With r2SCAN, we obtain for a complex of Mg substituting for Hf and Sr substituting for Hf in HfO4Zr [Pc] (polar orthorhombic phase, Hf and Zr in alternate (001) planes, charge 0, atom: Sr with 8 O at 2.37 to 3.01 Å, part of the defect) a ground-state q_Bader(Sr) of 1.62 e.
Calculations on one Sr atom on a free-standing InSe monolayer missing one Se atom from its upper face (activated state for permeation through the membrane) with r2SCAN+rVV10 yield a net Bader charge of Sr of 1.37 e, a Hirshfeld-partitioned spin magnetization on Sr of 0.00 Bohr magnetons, a N↑ − N↓ of 0.0 Bohr magnetons, a shortest Sr–Se distance d_min of 3.02 Å, a shortest Sr–In distance d_min of 3.07 Å and a deformation energy of the sheet of 4.27 eV.